Crystal & Case & Functional & Remark & Distance from Ge to Al (the nearest Al) [Å] & Stretching force constant between Ge and Al (the nearest Al) [eV/Å²] & Distance from Ge to Al (the 2nd to 4th nearest Al) [Å] & Stretching force constant between Ge and Al (the 2nd to 4th nearest Al) [eV/Å²] \\
\hline
aluminum arsenide & point defect Ge_{As}, charge +1, 2 unpaired electrons & HSE06 & rough, as its electronic state depends on the k-points & 2.51 & 5.9 & 2.54 & 3.1 \\